Crystal & Space group & measured & Theory & Remark & Energy of formation [eV/atom] \\
\hline
CoBi & P63/mmc & - & PBEsol & - & 0.16 \\
monoclinic KO3Cl & - & formation enthalpy -93.5 kcal/mol (monoclinic, 298 K) & PBEsol+D3(BJ) & doubtful: it includes the strain energy of another functional's geometry & -0.89 \\
trigonal Ru6Rh7Co & P3m1, No. 156 & - & PBE & - & 0.03 \\
monoclinic ordered InP0.5As0.25Sb0.25 & Pm, No. 6 & - & PBEsol & - & -0.13 \\